- α-aluminum(III) oxide, substitutional N impurity at the O site complexed with the Cu interstitial, charge +1, spin 1/2, about C1 symmetry, nucleus: O with 4 Al at 1.89 to 2.06 Å and 1 Cu at 2.03 Å, 2.03 Å from the atom with the most spin: HSE a_iso(¹⁷O) -20.7 MHz, A_dip(¹⁷O) (A∥ = A_iso + 2A_dip) -7.63 MHz, ¹⁷O quadrupole coupling constant 1.82 MHz, quadrupole asymmetry parameter 0.31, net unpaired spin inside the atomic Voronoi polyhedron 0.037 electrons, l = 0 projected spin population in the atom's PAW sphere 0.003 electrons
- In-Ga-Zn oxide (amorphous, 5:1:6 metal atomic ratio), O atom (bonded to 1 In, 1 Ga and 1 Zn; 1.81 Å from the defect) at interstitial H (charge -1; as a hydroxyl; nearest metals Zn at 2.6 Å, In at 2.7 Å, Ga at 2.8 Å, Zn at 2.8 Å and In at 2.8 Å): r²SCAN (remark: not checked against measurements; a learned potential made the glass; it may ionize in a larger cell; metals trap two of the electrons, and in HSE06 such forms are almost never as stable as charge +1; without the cell's charged background, about 0.2 eV higher per unit of positive charge; with the core hole its sign may differ) initial-state O 1s core-level binding energy shift relative to the O average in the defect-free film 0.09 eV, O 1s binding energy shift in the initial-state approximation, relative to the same atom without the defect 0.18 eV
- rearranged amorphous Si3N4 with F and NH, one impact of a neutral 25 eV Ne atom, normal incidence, aimed 0.1 Å from the highest Si atom, on a line passing 0.69 Å from an F 0.6 Å above the top and 0.10 Å from an Si 0.8 Å below the top, slab at 0 K, depths below the host's highest atom, negative above it: r²SCAN molecular dynamics (remark: one trajectory, not a mean; a learned potential made the glass) PE gain (t = 0.8 fs) 0.00 eV, PE gain (t = 5 fs) 0.17 eV, PE gain (t = 9.3 fs) 2.74 eV, PE gain (t = 13.2 fs) 9.66 eV, PE gain (t = 15.8 fs) 6.48 eV, PE gain (t = 22.7 fs) 3.54 eV
- the reaction Ru(Me-amd)2(CO)2* → Ru(Me-amd)(CO)2* + Me-amd* on Ru(10-15) precovered with 1.8 Me-amd per nm², 1.69 nm² cell, Me-amd: N,N'-dimethylacetamidinate: rev-vdW-DF2 (remark: the barrier may be far too high, as the path may not begin at the reactant's lowest pose) breaking Ru-N bond distance at the TS 2.70 Å, magnitude of the TS imaginary frequency with the slab atoms held fixed 80 cm-1, q_ads(TS), net Bader charge -1.41 e, zero-point energy correction to the forward activation energy -0.05 eV
- monoclinic HfO2(001)/amorphous SiO2 stack, O atom (bonded to 1 Si at 1.69 Å and 2 Hf at 2.14 to 2.19 Å; 2.7 Å from the defect's centre; 0.1 Å into the monoclinic HfO2 from the interface) at an O vacancy with added N (charge -1; 0.3 Å into the monoclinic HfO2 from the interface) in a stack: r²SCAN ΔSCF on HSE06 geometries (remark: atoms' shifts narrowly missed their lab check; one small model of the interface) EB(O 1s, with defect) − EB(O 1s, same atom without defect) -0.64 eV
- inward diffusion of O at the Al/Ru-terminated RuAl(110) surface, the most weakly bound atom of an adsorbed layer of 10.5 O atoms/nm² (8 per cell), with the others left on the surface, from its most stable site on the surface to that up to 2.15 Å deep: rev-vdW-DF2 + harmonic transition-state theory (remark: not checked against measurements; the saddle leads to a state with another adatom moved) log₁₀ k (T = 200 °C, k in s⁻¹) 0.4, log₁₀ k (T = 300 °C, k in s⁻¹) 2.6, log₁₀ k (T = 400 °C, k in s⁻¹) 4.1
- reaction Si(CH3)(N(C(CH3)(NCH(CH3)2))(CH(CH3)2))* → SiN(C(CH3)(NCH(CH3)2))(CH(CH3)2)* + CH3* on Co(0001): RPBE//rev-vdW-DF2 activation energy (Ea) relative to the adsorbed reactant state 2.01 eV
- S-doped monoclinic HfO2 (P21/c) with S on 3.12% of anion sites, Hf32O62S2 periodic cell, no epitaxial constraint, relaxed lattice: r²SCAN+rVV10 (remark: not checked against measurements) polycrystalline bulk modulus in the Hill approximation 188 GPa, shear modulus G (VRH) 104 GPa
- SnO2 in the amorphous state, one triplet O2 molecule, at one cell's bottleneck, in a ring of 5 Sn and 5 O atoms, centred 1.66 Å from the nearest atom of the undisturbed glass, closest contact O to O 2.20 Å, at the transition state: r²SCAN+rVV10 (remark: a learned potential made the glass; bonds of the glass change; the search can miss sites where the gas takes an electron or reacts; one of the path's saddles is unconfirmed, so the barrier may be too low) ω_harm of the guest (highest mode, fixed host) 1370 cm-1, 2nd highest harmonic normal-mode frequency of the gas species with the glass network fixed 350 cm-1, 3rd highest harmonic normal-mode frequency of the gas species with the glass network fixed 290 cm-1, 4th largest harmonic wavenumber of the guest species with the host immobilized 240 cm-1, 5th largest harmonic wavenumber of the guest species with the host immobilized 130 cm-1
- amorphous Ti35Al15N50 with one added Re atom, starting positions at the largest voids, after relaxation, mean over sites: r²SCAN (remark: this method missed its lab check; a learned potential made the glass; single hops understate the barrier to diffusion) smallest single-jump activation barrier 1.78 eV, solution energy at the transition state of the lowest-barrier hop (bulk Re reference) 4.00 eV
- amorphous indium-gallium oxide (1:5 In:Ga), O atom (bonded to 3 Ga; 2.59 Å from the defect) at interstitial H (charge -1; as H on metal; nearest metals Ga at 1.9 Å, In at 1.9 Å, Ga at 3.0 Å, Ga at 3.2 Å and Ga at 3.5 Å): HSE06 on r²SCAN geometries (remark: such values missed their lab check; a learned potential made the glass; usually not the lowest form at this charge) electric quadrupole coupling constant C_Q of the O-17 nucleus 5.75 MHz
- periclase (magnesium monoxide), substitutional Pd impurity at the Mg site, spin magnetic moments of 2 and 1 μB in charge states 0 and -1, respectively: r²SCAN configuration-coordinate difference ΔQ between the q = 0 and q = -1 equilibrium geometries 1.50 amu^½ Å, largest atom displacement on changing charge state, 0/-1 0.18 Å
- wurtzite GaN [P63mc], Ca on Ga's site next to interstitial F, charge -1, C1 symmetry, local vibrational mode: the 6th highest of 9, in a phonon gap: r²SCAN (remark: its lab check passed, but had no case like this) isotopic shift in harmonic frequency on replacing ¹⁴N with ¹⁵N at a site 2.27 Å from the defect's F -9.6 cm-1
- C [Fd-3m], N on C's site next to Si on C's site, charge 0, spin 1/2, about Cs symmetry, nucleus: C with 4 C at 1.53 to 1.54 Å, 3.72 Å from the atom with the most spin, mean of 2 alike: HSE ¹³C hyperfine tensor eigenvalue with the smallest absolute value 11.4 MHz, intermediate-magnitude principal value of the ¹³C hyperfine tensor 11.6 MHz, ¹³C hyperfine principal value Azz (largest in magnitude) 15.2 MHz, core spin-polarisation contribution to the ¹³C Fermi contact term -0.77 MHz
- one H substituting for O in amorphous In-Ga-Sn oxide (In:Ga:Sn = 1:1:1), mean value over the sites: HISS (remark: a learned potential made the glass; not checked against measurements) reaction energy of H2 gas with the vacancy to fill it, per H atom, charge 0 empty and +1 filled, Fermi level at the conduction band edge (CBM), negative if favorable -0.11 eV, reaction energy of H2 gas with the vacancy to fill it, per H atom, charge +2 empty and +1 filled, Fermi level at the conduction band edge (CBM), negative if favorable -0.65 eV
- baddeleyite (zirconium(IV) oxide), substitutional La impurity at the Zr site complexed with a substitutional Nb impurity at the Zr site, spin-1/2 center with charge -1 and roughly C1 symmetry: r²SCAN on HSE06 geometries spin population summed over all La atoms 0.00 electrons, spin population summed over all Nb atoms 0.71 electrons, spin population summed over all O atoms 0.20 electrons, spin population summed over all Zr atoms 0.08 electrons
- single W impurity in carbon-doped silicon oxide (SiCOH) with 25% CH2 bridging, q = 0, mean over supercells: r²SCAN (remark: the glass is a bond-switching model) W Bader charge, initial configuration of migration 1.69 e, net magnetic moment (spin) before the hop 1.3 Bohr magnetons, NN distance of W (initial state, IS, of the migration path) 1.68 Å, strain energy of the amorphous host at the initial state of the hop 10.45 eV
- interstitial C near the SiO2/4H-SiC interfaces on both polar faces (model 3), 4.8 Å from interface 1 on the amorphous SiO2 side, Si face (0001) of 4H-SiC, q = +2: 1 O + 1 Si bonds, q = -2: 1 O + 2 Si bonds: r²SCAN (remark: one site in one model; one charge is only metastable; includes a wider rearrangement of the stack; the defect moves or rebonds away from this site; its depth differs with its charge; the same calculation in HSE06 missed its lab check) +1/0 CTL referenced to the 4H-SiC VBM -0.41 eV, 0/-1 CTL referenced to the 4H-SiC VBM 2.91 eV
- zinc-blende gallium monophosphide, substitutional O impurity at the P site complexed with a substitutional Si impurity at the Ga site, charge -1, spin 1/2, about C1 symmetry, nucleus: Ga with 4 P at 2.37 to 2.39 Å, 7.09 Å from the atom with the most spin: PBEsol on HSE06 geometries (remark: this charge is never the stable one; the isotropic part lacks core polarization) isotropic hyperfine parameter a(⁶⁹Ga) 166 MHz, axial hyperfine coupling constant b of ⁶⁹Ga (with A∥ = a + 2b) 5.67 MHz
- cubic Y2O3 [Ia-3], Cu on Y's site, charge +1, spin 1/2, on the Y site with 6 O at a mean 2.28 Å, about C1 symmetry, nucleus: Y with 6 O at 2.20 to 2.29 Å, 2.27 Å from the atom with the most spin: PBEsol on HSE06 geometries net unpaired spin inside the atomic Voronoi polyhedron -0.010 electrons
- alpha-quartz silicon(IV) oxide [No. 154], substitutional C impurity at the O site complexed with a substitutional P impurity at the Si site, total magnetic moment 1 μB for q = +2 and 2 μB for q = +1, metastable configuration at q = +1: r²SCAN (remark: one charge is never the lowest (negative U); it has rearranged away from the named sites; a lower electronic state was found; the pair isn't bound at some charges; such energies were too low in their lab check) classical (Franck-Condon) emission energy for radiative electron capture at charge +2 1.28 eV, vertical defect-to-conduction-band transition energy, initial charge +1 5.98 eV, Eem for hole capture at q = +1 (vertical, if radiative) 0.63 eV, Franck-Condon photoionization energy for hole release from charge +2 5.32 eV
- the reactant complex of the gas-phase abstraction Pt(CH3)2(CO)2 + O → Pt(CH2)(CH3)(CO)2 + OH, triplet: ωB97M-V//ωB97X-D3(BJ) (remark: not checked against measurements) relative enthalpy ΔH at 298 K (isolated reactants taken as zero) -42.7 kJ mol⁻¹
- SiO2 on Si(001), O atom (bonded to 2 Si at 1.61 to 1.62 Å with an angle of 138°; 3.8 Å from the defect's centre; 0.3 Å into the Si from the interface) at C on Si's site with added H (charge 0; spin moment 1 μB; 3.7 Å into the Si from the interface) in a stack: r²SCAN ΔSCF on HSE06 geometries (remark: atoms' shifts narrowly missed their lab check; one small model of the interface; the mean of any spin-split line) EB(O 1s, with defect) − EB(O 1s, same atom without defect) -0.02 eV
- In-Ga-Zn oxide (amorphous, 1:3:2 metal atomic ratio), O atom (bonded to 2 Ga and 1 Zn; 3.46 Å from the defect) at an O vacancy with one H 3.8 Å away (charge -1; as H on metal; the missing O was bonded to 3 Ga; the metals nearest to the vacant site are Ga at 1.4 Å, In at 2.1 Å, Zn at 2.4 Å, Ga at 3.3 Å and Ga at 3.4 Å): HSE06 on r²SCAN geometries (remark: such values missed their lab check; a learned potential made the glass; metals trap two of the electrons, and in HSE06 such forms are almost never as stable as charge +1) electric quadrupole coupling constant C_Q of the O-17 nucleus 5.83 MHz
- Si(110):H (1 H on each outermost Si), one impact of a neutral 25 eV Ar atom, normal incidence aimed 1.30 Å from H and 1.31 Å from Si, the first 1.2 Å above the top and the second at the top, slab at 0 K, host's highest atom as depth zero with negative values above it: r²SCAN molecular dynamics (remark: one trajectory, not a mean) kinetic energy of the impinging particle at a simulation time of 1.2 fs 25.01 eV, kinetic energy of the impinging particle at a simulation time of 7.1 fs 24.88 eV, kinetic energy of the impinging particle at a simulation time of 13.1 fs 24.07 eV, kinetic energy of the impinging particle at a simulation time of 19.2 fs 21.86 eV, kinetic energy of the impinging particle at a simulation time of 25.9 fs 18.02 eV, kinetic energy of the impinging particle at a simulation time of 34.1 fs 12.96 eV
- 2H-aluminium nitride, substitutional Ti impurity at the Al site complexed with the H interstitial, charge -2, spin 1, about Cs symmetry, nucleus: Al with 4 N at 1.82 to 1.91 Å, 3.07 Å from the atom with the most spin, mean of 2 alike: PBEsol on HSE06 geometries (remark: the isotropic part lacks core polarization) isotropic hyperfine parameter a for ²⁷Al 13.8 MHz, axial part b of the aluminum-27 hyperfine interaction (A∥ = A_iso + 2b) 0.49 MHz
- gallium sesquioxide [No. 12], β-Ga₂O₃-type cell with a longest and b shortest, β = 104°, strain applied only perpendicular to the (010) planes, transverse dimensions held constant: r²SCAN frequency of the softest non-translational phonon mode in a small supercell under 6% tensile strain (negative values denote imaginary modes) 3.00 THz
- substitutionally H-doped MgZnO2 (Pmc21), H_O on 1.56% of the O sites, 6.6×10²⁰ cm⁻³, ordered alloy, periodic array of neutral dopants, site beside 2 Mg and 2 Zn, at the undoped r2SCAN lattice, site symmetry m, no spin-orbit coupling: TASK on r²SCAN geometries (remark: not checked against measurements; another form is close in energy, and other methods may prefer it; the Fermi level is uncertain) electron Fermi energy referenced to the conduction band edge 0.548 eV
- wolfram [No. 229], kink in a ledge lying along [1-11] on the (110) surface plane, vicinal model: unreconstructed (15 10 -3), interkink distance = 10.0 Å, terrace width = 8.8 Å, W site average for coordination 10 within 3.28 Å: GGA-PBEsol outward displacement from the bulk position normal to the vicinal surface -0.07 Å, mean bond-length relaxation (d − d_bulk)/d_bulk -1.3 %, εd − EF (occupied states only) -2.46 eV
- inward diffusion of F at the Al/Co-terminated CoAl(110) surface, the most weakly bound atom of an adsorbed layer of 10.3 F atoms/nm² (7 per cell), with the others left on the surface, from its most stable site on the surface to that 2.15 to 4.3 Å deep: BEEF-vdW + harmonic transition-state theory on rescaled rev-vdW-DF2 geometries and vibrations (remark: not checked against measurements; magnetic, but relaxed without spin; metastable, as a structure with another adatom moved lies lower; the saddle leads to a state with another adatom moved) log₁₀ k (T = 200 °C, k in s⁻¹) -30.8, log₁₀ k (T = 300 °C, k in s⁻¹) -23.2, log₁₀ k (T = 400 °C, k in s⁻¹) -17.9
- Ge(111), with one H on each top Ge atom, etch step (*Ge)GeF3 + F(g) → *Ge• + GeF4(g) (F• breaking the last Ge-Ge back bond), 1.25 nm² cell: RPBE//r²SCAN+rVV10 (remark: not checked against measurements; its electronic state is in doubt) net reaction energy including product desorption, relative to the separated reactants -2.91 eV
- orthorhombic diantimony trisulfide, substitutional Bi impurity at the S site, Wyckoff 4c, CN = 3 (Sb), d_avg = 2.75 Å: DD-RSH-CAM r_min(Bi–S), charge state q = +7 2.49 Å, off-centre displacement of the Bi atom at charge +7 0.58 Å, r_min(Bi–S), charge state q = +5 2.53 Å, off-centre displacement of the Bi atom at charge +5 1.66 Å, r_min(Bi–S), charge state q = +3 2.55 Å, off-centre displacement of the Bi atom at charge +3 1.69 Å